Calculated properties

α-tin monoxide, Re dopant on a Sn site by HSE06 hybrid DFT (remark: a charge may not be stable; this method missed its lab check) => maximum stable charge state, q_max 1 e, lower end of the stable charge-state range 0.00 e
zinc-blende CdS (F-43m), Ru on Cd's site by HSE06 hybrid DFT => maximum stable charge state, q_max 2 e, lower end of the stable charge-state range 0.00 e
tungstenite (WS2) (P63/mmc), P_i by HSE06 hybrid DFT (remark: a lower state may be missing; this method missed its lab check) => maximum stable charge state, q_max 0.00 e, lower end of the stable charge-state range -1 e
wurtzite ZnO (P63mc), Li on Zn's site by DD-RSH-CAM (remark: a lower state may be missing; a further charge may be stable; this method missed its lab check) => maximum stable charge state, q_max 1 e, lower end of the stable charge-state range -1 e
CuAu-ordered GaAlAs2, Te_As, alloy with ordered site occupancies by DD-RSH-CAM (remark: a charge may not be stable; a further charge may be stable; this method missed its lab check) => maximum stable charge state, q_max 1 e, lower end of the stable charge-state range -1 e
InAs, Ta_In by r²SCAN+rVV10 with HSE06 band edges (remark: a further charge may be stable; this method missed its lab check) => maximum stable charge state, q_max 2 e, lower end of the stable charge-state range 0.00 e
B-Ta2O5, Ca_Ta by DD-RSH-CAM (remark: a further charge may be stable) => maximum stable charge state, q_max 0.00 e, lower end of the stable charge-state range -3 e
2H-WSe2 (P63/mmc), Mn on W's site by r²SCAN+rVV10 with HSE06 band edges (remark: a lower state may be missing; a further charge may be stable; this method missed its lab check) => maximum stable charge state, q_max 1 e